Computed values

[LAK ΔSCF on r2SCAN geometries] a-InGaZnO₄ (cooling rate 270 K/ps), O atom (neighbours Zn at 1.92 Å (which has 4 O), Zn at 1.95 Å (4 O), Zn at 1.99 Å (4 O), Zn at 2.03 Å (4 O); 3.13 Å from the defect) at an O vacancy (charge +2; the missing O was bonded to 2 In and 2 Zn; nearest metals In at 2.2 Å, In at 2.4 Å, Zn at 2.7 Å, Zn at 2.9 Å and Zn at 3.1 Å) (remark: not checked against measurements; a learned potential made the glass; without the cell's charged background, about 0.2 eV higher per unit of positive charge): O 1s core-level binding energy shift relative to the O average in the defect-free film = 0.75 eV